Within rev-vdW-DF2, the (110) facet of tetragonal CoMnV2 (space group P4/mmm, No. 123) (8.1 Å film) is found to have a computed Eg of 0.0 eV. Within GGA-PBE, the (100) facet of orthorhombic NiFe5 (space group Cmmm, No. 65) (8.1 Å film) is found to have an average nearest-neighbor distance of 2.437 Å, a height difference between the highest and lowest nuclei in the film of 6.027 Å and a separation of the closest pair of atoms of 2.394 Å. A freestanding sheet of hexagonal MoSeTe (space group P6_3mc, No. 186) (2 layers) was studied in DFT-LDA (remark: doubtful), where its conduction band minimum below the vacuum level equals 5.1 eV. The (010) facet of orthorhombic NiCoGe2 (space group Pmc2_1, No. 26) (11.9 Å film) was studied in DFT-LDA (remark: doubtful: it includes the strain energy of another functional's geometry), where its γ_surf equals 2.2 J/m². ScGaN2 (space group P3m1) was studied in r2SCAN+D3(BJ), where its atomic volume equals 13 Å3/atom. Within GGA-PBEsol, the (11-20) facet of hexagonal Nb2TaN3 (space group P-6m2, No. 187) (7.3 Å film) is found to have a D(E) averaged from about 0.2 eV below to about 0.2 eV above EF of 0.553 states/eV per atom. Substitutional arsenic on the sulfur site (As_S) (next to 3 Ta) in hexagonal MoTaS4 (space group P-6m2, No. 187) (1 in 16) was studied in rev-vdW-DF2, where its D(E) averaged from about 0.4 eV below to about 0.4 eV above EF equals 0.368 states/eV per atom. The (0001) surface of hcp Pd (space group P63/mmc) (13.7 Å film) was studied in GGA-PBEsol, where its D(E) averaged from about 0.2 eV below to about 0.2 eV above EF equals 2.292 states/eV per atom. Within DFT-LDA, a neutral boron interstitial defect (B_i) in orthorhombic NiCoFe (space group Imm2, No. 44) (27-atom cell) is found to have a maximum spin magnetic moment on a single atom of 2.138 μ_B. Within GGA-PBE, wurtzite InN (space group P63mc) is found to have a cell length a of 3.583 Å, a unit cell dimension c of 5.791 Å, a ρ of 6.647 g cm⁻³, an average nearest-neighbor distance of 2.184 Å and a mean nearest-neighbour (NN) distance of indium for a coordination number of 4 of 2.187 Å. Experimentally, it has a = 3.545 Å (300 K) and a density of 6.89 g/cm³ (298 K, Archimedean displacement). monoclinic MoWTe2Se2 (space group Pm, No. 6) was studied in r2SCAN+D3(BJ), where its computed Eg equals 0.9 eV. Within PET-OMat-S (machine-learned potential), PdNiGeSi (space group Pmc21) is found to have a formation energy of -0.4 eV/atom.